DFT results

[RPBE] diffusion of rhenium in bulk rhodium (remark: the same calculation in r2SCAN missed its lab check; not relaxed in its magnetic state): energy of the Re–vacancy pair on the Rh lattice sites above the Re ground-state configuration there = 1.65 eV